{"compound": "C14H8N2", "space_group": "No. 14", "method": "r2SCAN+rVV10", "hole mass (along b) [m_e]": 4.5, "hole mass (along c) [m_e]": 6.2, "hole mass (normal to the bc plane) [m_e]": 7.5}
{"compound": "Ra2Ca2Sb2O", "space_group": "No. 139", "method": "r2SCAN+rVV10", "hole mass (in the ab plane) [m_e]": 0.21, "hole mass (along c) [m_e]": 2.0}
{"compound": "lithium beryllium chloride Li2BeCl4", "space_group": "No. 121", "method": "r2SCAN", "hole mass (in the ab plane) [m_e]": 4.4, "hole mass (along c) [m_e]": 10}
{"compound": "Ga2P3O9F3", "space_group": "P63/m", "method": "r2SCAN", "hole mass (in the ab plane) [m_e]": 46, "hole mass (along c) [m_e]": 13}
{"compound": "neodymium copper oxide Nd2Cu2O5", "space_group": "No. 55", "method": "r2SCAN", "hole mass (along c) [m_e]": 0.92, "hole mass (along a) [m_e]": 6.1, "hole mass (along b) [m_e]": 7.4}
{"compound": "Fe(OH)Cl", "space_group": "No. 14", "method": "r2SCAN+U+rVV10", "hole mass (at 2° from c) [m_e]": 18}
{"compound": "marcasite FeTe2", "space_group": "Pnnm", "method": "r2SCAN", "hole mass (along c) [m_e]": 0.31, "hole mass (along a) [m_e]": 0.57, "hole mass (along b) [m_e]": 0.81}
{"compound": "C18H24CuN12O10V2", "space_group": "P-1", "method": "r2SCAN+rVV10", "hole mass (at 17° from the normal to the ab plane) [m_e]": 14, "hole mass (at 5° from [110]) [m_e]": 48}
{"compound": "lithium cerium cobalt oxide Li2CeCoO4", "space_group": "No. 121", "method": "r2SCAN+U", "hole mass (in the ab plane) [m_e]": 5.4}
{"compound": "hexagonal nickel sulphide", "method": "r2SCAN", "hole mass (in the ab plane) [m_e]": 1.2, "hole mass (along c) [m_e]": 0.54}
{"compound": "CsCu2NbTe4", "space_group": "Pna21", "method": "r2SCAN+rVV10", "hole mass (along a) [m_e]": 0.59, "hole mass (along c) [m_e]": 0.83, "hole mass (along b) [m_e]": 1.9}
{"compound": "C18H13Cl2NO2", "space_group": "No. 2", "method": "r2SCAN+rVV10", "hole mass (at 5° from [1−10]) [m_e]": 5.0, "hole mass (at 15° from [110]) [m_e]": 27}
{"compound": "LiInTeS", "space_group": "No. 9", "method": "r2SCAN+rVV10", "hole mass (at 6° from c) [m_e]": 0.31, "hole mass (along b) [m_e]": 2.3, "hole mass (at 6° from the normal to the bc plane) [m_e]": 5.7}
{"compound": "cesium copper selenide CsCuSe4", "space_group": "No. 19", "method": "r2SCAN+rVV10", "hole mass (along a) [m_e]": 2.5, "hole mass (along b) [m_e]": 7.5, "hole mass (along c) [m_e]": 9.8}
{"compound": "C9H11Br2NO2", "space_group": "P-1", "method": "r2SCAN+rVV10", "hole mass (at 15° from c) [m_e]": 6.9, "hole mass (at 8° from a) [m_e]": 12}
{"compound": "cesium rubidium indium chloride CsRbIn2Cl4", "space_group": "No. 10", "method": "r2SCAN+rVV10", "hole mass (along b) [m_e]": 2.0, "hole mass (at 8° from c) [m_e]": 2.9, "hole mass (at 8° from the normal to the bc plane) [m_e]": 3.3}
{"compound": "AgCuP2O6", "space_group": "C2/c", "method": "r2SCAN", "hole mass (at 24° from [10−1]) [m_e]": 12, "hole mass (at 19° from [101]) [m_e]": 22, "hole mass (along b) [m_e]": 27}
{"compound": "LaRh(BO3)2", "space_group": "No. 148", "method": "r2SCAN", "hole mass (in the ab plane) [m_e]": 3.0, "hole mass (along c) [m_e]": 3.4}
{"compound": "Sr4GdBiO8", "space_group": "P2/m", "method": "r2SCAN", "hole mass (along b) [m_e]": 1.3, "hole mass (along a) [m_e]": 14}
{"compound": "Rb2UBr5F", "space_group": "No. 8", "method": "r2SCAN+U", "hole mass (along b) [m_e]": 5.4, "hole mass (at 21° from [101]) [m_e]": 13, "hole mass (at 12° from [10−1]) [m_e]": 31}
{"compound": "C8H12FeKN8", "space_group": "No. 15", "method": "r2SCAN+rVV10", "hole mass (along a) [m_e]": 7.8, "hole mass (along b) [m_e]": 24}
{"compound": "Zr7O11N2", "space_group": "No. 1", "method": "r2SCAN", "hole mass (along c) [m_e]": 3.7, "hole mass (at 17° from a) [m_e]": 14}
{"compound": "La2FePtO6", "space_group": "P-1", "method": "r2SCAN+U", "hole mass (at 16° from [1−10]) [m_e]": 3.2, "hole mass (at 16° from the normal to the ab plane) [m_e]": 5.0, "hole mass (at 3° from [110]) [m_e]": 42}
{"compound": "LaYCrN4", "space_group": "P21/m", "method": "r2SCAN", "hole mass (along b) [m_e]": 0.71, "hole mass (at 6° from the normal to the bc plane) [m_e]": 3.6, "hole mass (at 6° from c) [m_e]": 6.8}
{"compound": "Ca3Mn(SO4)2(OH)6·3H2O", "space_group": "P63/mmc", "method": "r2SCAN+U", "hole mass (in the ab plane) [m_e]": 3.6}
{"compound": "sodium calcium tantalum oxide Na3Ca2TaO6", "space_group": "No. 12", "method": "r2SCAN", "hole mass (at 8° from the normal to the bc plane) [m_e]": 3.2, "hole mass (along b) [m_e]": 3.5, "hole mass (at 8° from c) [m_e]": 11}
{"compound": "CsZnScTe2Se", "space_group": "No. 63", "method": "r2SCAN+rVV10", "hole mass (along a) [m_e]": 0.16, "hole mass (along c) [m_e]": 1.8, "hole mass (along b) [m_e]": 3.9}
{"compound": "gold aluminum telluride AuAlTe2", "space_group": "No. 72", "method": "r2SCAN+rVV10", "hole mass (along c) [m_e]": 0.20, "hole mass (along b) [m_e]": 0.44, "hole mass (along a) [m_e]": 1.7}
{"compound": "KNi(SO4)2", "space_group": "No. 147", "method": "r2SCAN+U", "hole mass (in the ab plane) [m_e]": 3.9, "hole mass (along c) [m_e]": 6.0}
{"compound": "Li4FeGeO6", "space_group": "No. 5", "method": "r2SCAN+U", "hole mass (along b) [m_e]": 1.8, "hole mass (at 14° from the normal to the ab plane) [m_e]": 2.5, "hole mass (at 14° from a) [m_e]": 39}
{"compound": "BaLaCuTiO6", "space_group": "Pmma", "method": "r2SCAN", "hole mass (along b) [m_e]": 0.32, "hole mass (along a) [m_e]": 3.9}
{"compound": "barium tin sulfide Ba3SnS4", "space_group": "No. 25", "method": "r2SCAN+rVV10", "hole mass (along c) [m_e]": 0.43, "hole mass (along b) [m_e]": 0.71, "hole mass (along a) [m_e]": 0.82}